Calculated properties

- Sr2CrAmO6 in P2_1/c: r2SCAN+U average QTAIM atomic volume of Sr 16.0 Å^3, average QTAIM atomic volume of Cr 7.6 Å^3, average QTAIM atomic volume of Am 14.2 Å^3, average QTAIM atomic volume of O 13.1 Å^3
- Zr2Fe2Ga in P4/mbm: r²SCAN average QTAIM atomic volume of Zr 14.9 Å^3, average QTAIM atomic volume of Fe 16.9 Å^3, average QTAIM atomic volume of Ga 20.8 Å^3